Task: estimate the PBEsol ΔSCF on r²SCAN+rVV10 geometries result for an O atom (in C5H7O2; bonded to C, and to Ir of the surface; O-C 1.25 Å, O-surface Ir 2.14 Å) of the adsorbed product of the step Cu(acac)2 → Cu(acac)* + acac* on Ir(111) (clean surface) (θ = 0.98 nm⁻²) (remark: not checked against measurements; the product may have lower forms).
Answer: E_B(O 1s) + Φ(adsorbate-free surface) − E_B(O 1s of O bonded to 2 H in gas-phase H₂O) -2.89 eV